DFT-r2SCAN run on trigonal Sn₆C₅Ge (P3m1), Ga_{Sn} defect (site 2 of 6), sublattice concentration 1/18 finished: mean density of states in a window of roughly ±0.4 eV centred on EF = 0.069 states/eV per atom
DFT-PBE run on monoclinic Sc₃Ga₂AlN₆ (Cm), V_{Ga}⁰ defect (site 2 of 2), 36-atom cell, chemical potentials of the pure elements (remark: doubtful) finished: defect formation enthalpy ΔHf = 6.49 eV
AM05 run on rhombohedral Sn₄GeSeTe₄ (R3m), (11-20) facet, 4.3 Å thick film finished: CBM depth below vacuum = 3.68 eV
DFT-PBE run on tetragonal PbSiC₂ (P-4m2), In_{Pb} defect, sublattice concentration 1/8 (remark: doubtful: it includes the strain energy of another functional's geometry) finished: energy of substitution = -0.65 eV
PET-MAD-S 1.6+D3(BJ) (machine-learned potential) run on hexagonal MoSSe (P6₃mc), two-dimensional crystal, number of layers: 2 finished: cleavage energy Ecl = 0.48 J/m2
LAK run on AuTlGa (Imma) finished: calculated energy gap = 0.00 eV
PBE+D3(BJ) run on InGa5Te6 (Cm) finished: hole effective mass mh* harmonically averaged over directions = 0.263 m0
DFT-PBE run on tetragonal Ti₅C₂N₃ (I4/mmm), Hf_{Ti} defect (next to 2 C and 4 N), 20% Hf substitution finished: mean density of states in a window of roughly ±0.4 eV centred on EF = 0.329 states/eV per atom
DFT-r2SCAN run on monoclinic GaAl₃PSb₂As (Pm), Te_{Sb} defect (next to 4 Al), sublattice concentration 1/8 (remark: doubtful) finished: energy of substitution = 0.39 eV
DFT (LDA) run on monoclinic NbMo₂WS₃Se₅ (Pm) (remark: doubtful) finished: mean density of states in a window of roughly ±0.4 eV centred on EF = 0.263 states/eV per atom
DFT-PBEsol run on tetragonal Fe₅Co₄Pd (P4/mmm), Ru_{Co} defect (8-fold site), 25% Ru substitution finished: mean density of states in a window of roughly ±0.4 eV centred on EF = 1.029 states/eV per atom, DOS spin polarization near EF = -40.40 %, total magnetization of the cell = 17.73 μB, maximum site-projected spin moment = 2.769 μB
HSE06@PBE run on InAs, (110)-cut slab, thickness ~9 Å, N replacing the outermost As atoms finished: CBM depth below vacuum = 5.15 eV
DFT-r2SCAN run on Zn2PBr (P3m1) finished: atomic volume = 24.0 Å3/atom
LDA+U run on Li2MnO2F (Cc), (010) surface, 4.4 Å film finished: E_vac − E_VBM = 4.38 eV
DFT-PBEsol run on orthorhombic YSc₃InN₅ (Imm2), (010) facet, 9.2 Å thick film finished: CBM depth below vacuum = 3.17 eV
DFT-PBE run on HfTiRuN3 (P3m1), neutral Ru vacancy, 24-atom cell, from the pure elements (remark: doubtful: it includes the strain energy of another functional's geometry) finished: defect formation enthalpy ΔHf = -2.41 eV